Computed values

Calculations on SnSeTe in Pnma, no. 62 with HSEsol yield a density of states within about 0.4 eV of the Fermi energy of 0.179 states/eV per atom.
With HSE06, we obtain for LaYMn<sub>4</sub>Si<sub>4</sub> in P4/mmm, no. 123 a density of states within about 0.4 eV of the Fermi energy of 0.274 states/eV per atom, a spin polarization near the Fermi level of -31.57 % and a highest spin moment of any atom of 4.140 Bohr magnetons.
With r²SCAN+rVV10, we obtain for a neutral Mo interstitial in NbMo3S2Se6 in P3m1 (36-atom cell) a density of states within about 0.4 eV of the Fermi energy of 0.239 states/eV per atom.
Calculations on the Va<sub>Pt</sub><sup>×</sup> defect (site 3 of 4) in ZrTi<sub>3</sub>Pt<sub>4</sub>Si<sub>4</sub> in Pm, no. 6 (supercell of 24 atoms) with HSE06 yield a density of states within about 0.4 eV of the Fermi energy of 0.267 states/eV per atom.
Calculations on RuPdAs in F-43m, no. 216 with PBEsol yield a density of states within about 0.4 eV of the Fermi energy of 0.487 states/eV per atom.
Calculations on Zn substituting for Cu (site 2 of 3) in Co2NiCu3Al6 in Cm (1 in 9) with PBEsol yield a density of states within about 0.4 eV of the Fermi energy of 0.358 states/eV per atom, a spin polarization near the Fermi level of -2.01 % and a highest spin moment of any atom of 0.135 Bohr magnetons.
With HSE06, we obtain for Bi substituting for Zr (site 2 of 4) in Zr5Te6 in P-3m1 (1 in 15) a density of states within about 0.4 eV of the Fermi energy of 0.405 states/eV per atom.
Calculations on TaRhCu<sub>2</sub>Ni<sub>2</sub> in Imm2, no. 44 with rMS-RPBEl yield a density of states within about 0.4 eV of the Fermi energy of 0.731 states/eV per atom and a mixing energy relative to TaRhNi<sub>4</sub> and TaRhCu<sub>4</sub> in the F-43m structure of 16.12 meV/atom.
Calculations on the Ni<sub>Si</sub> defect in LaPdGa<sub>2</sub>Si in C2, no. 5 (site fraction 1/5) with r2SCAN yield a density of states within about 0.4 eV of the Fermi energy of 0.376 states/eV per atom.
With BEEF-vdW, we obtain for LaY<sub>2</sub>Li<sub>3</sub> in P4/mmm, no. 123 a density of states within about 0.4 eV of the Fermi energy of 1.311 states/eV per atom.
With LDA, we obtain for the Va<sub>Au</sub><sup>×</sup> defect in Au<sub>3</sub>Ag in P6<sub>3</sub>/mmc, no. 194 (supercell of 24 atoms) a density of states within about 0.4 eV of the Fermi energy of 0.256 states/eV per atom.
Calculations on Ga substituting for Zn in HfPd9Zn2 in P4/mmm (1 in 4) with HSE06 yield a density of states within about 0.4 eV of the Fermi energy of 0.540 states/eV per atom.
With HSE06, we obtain for I substituting for Se (site 2 of 2) in Y8GaSe4S3 in R-3m (6.25% I) a density of states within about 0.4 eV of the Fermi energy of 0.332 states/eV per atom.
Calculations on Ga substituting for In in Mg4Ag3In in P4/mmm (1 in 4) with r²SCAN+SOC yield a density of states within about 0.4 eV of the Fermi energy of 0.257 states/eV per atom.
With PBEsol, we obtain for Ba<sub>2</sub>Pt<sub>3</sub>PdGa<sub>4</sub> in C222, no. 21 a density of states within about 0.4 eV of the Fermi energy of 0.533 states/eV per atom.
Calculations on Sc3Ag2RhGe3 in Amm2 with HSE06 yield a density of states within about 0.4 eV of the Fermi energy of 0.362 states/eV per atom.
Calculations on BaCu<sub>2</sub>Al<sub>3</sub> in Cmcm, no. 63 with MS-PBEl yield a density of states within about 0.4 eV of the Fermi energy of 0.273 states/eV per atom.
Calculations on Sc2Zr2BiAs in I4mm with PBEsol yield a density of states within about 0.4 eV of the Fermi energy of 0.832 states/eV per atom.
Calculations on the Ge<sub>Si</sub> defect (4-fold site) in Sr<sub>2</sub>Cu<sub>4</sub>ZnSi<sub>3</sub> in C222, no. 21 (site fraction 1/9) with r2SCAN yield a density of states within about 0.4 eV of the Fermi energy of 0.381 states/eV per atom.
With PBEsol, we obtain for Ni<sub>2</sub>AgIn in P-3m1, no. 164 a density of states within about 0.4 eV of the Fermi energy of 0.883 states/eV per atom.
With HISS, we obtain for Y<sub>6</sub>AlTe<sub>2</sub> in P-62m, no. 189 a density of states within about 0.4 eV of the Fermi energy of 0.937 states/eV per atom.
With optB88-vdW, we obtain for the Va<sub>Al</sub><sup>×</sup> defect in IrCuAl<sub>2</sub> in Fm-3m, no. 225 (supercell of 32 atoms) a density of states within about 0.4 eV of the Fermi energy of 0.353 states/eV per atom.
Calculations on the Co<sub>Sc</sub><sup>×</sup> defect in Sc<sub>2</sub>Co<sub>6</sub>B in Fm-3m, no. 225 (supercell of 36 atoms) with HSE06 yield a density of states within about 0.4 eV of the Fermi energy of 0.263 states/eV per atom, a spin polarization near the Fermi level of -51.30 %, a total magnetic moment per cell of 32.82 Bohr magnetons and a highest spin moment of any atom of 1.990 Bohr magnetons.
Calculations on the Cd<sub>In</sub> defect in In<sub>3</sub>Te<sub>4</sub> in P-43m, no. 215 (site fraction 1/12) with LDA yield a density of states within about 0.4 eV of the Fermi energy of 0.385 states/eV per atom.
Calculations on the Nb<sub>i</sub><sup>×</sup> defect in LiBa<sub>5</sub>Nb<sub>4</sub>O<sub>15</sub> in R-3m, no. 166 (supercell of 25 atoms) with TASK yield a density of states within about 0.4 eV of the Fermi energy of 0.274 states/eV per atom.
Calculations on a neutral W interstitial in HfW2C2 in R-3m (35-atom cell) with r²SCAN-L yield a density of states within about 0.4 eV of the Fermi energy of 0.431 states/eV per atom.
Calculations on the Au<sub>Zn</sub> defect in Cu<sub>3</sub>Zn in P6<sub>3</sub>/mmc, no. 194 (site fraction 1/6) with r2SCAN yield a density of states within about 0.4 eV of the Fermi energy of 0.254 states/eV per atom.
Calculations on InBiS<sub>2</sub> in R-3m, no. 166 with PBEsol yield a density of states within about 0.4 eV of the Fermi energy of 0.156 states/eV per atom.
With PBEsol, we obtain for the Mg<sub>Sr</sub><sup>×</sup> defect (next to 8 Mg, 5 Sr and 1 Y) in Sr<sub>3</sub>Mg<sub>4</sub>Y in P4/mmm, no. 123 (supercell of 32 atoms) a density of states within about 0.4 eV of the Fermi energy of 0.920 states/eV per atom.
With BEEF-vdW, we obtain for the Va<sub>Au</sub><sup>×</sup> defect (site 3 of 3) in Mg<sub>2</sub>Sc<sub>2</sub>Au<sub>3</sub>Zn in P-4m2, no. 115 (supercell of 32 atoms) a density of states within about 0.4 eV of the Fermi energy of 0.562 states/eV per atom.
Calculations on La2Pd4InSi3 in P-4m2 with r2SCAN yield a density of states within about 0.4 eV of the Fermi energy of 0.532 states/eV per atom.
With LDA, we obtain for Mn substituting for Mo in TiTa2Mo6 in P-31m (1 in 18) a density of states within about 0.4 eV of the Fermi energy of 0.686 states/eV per atom.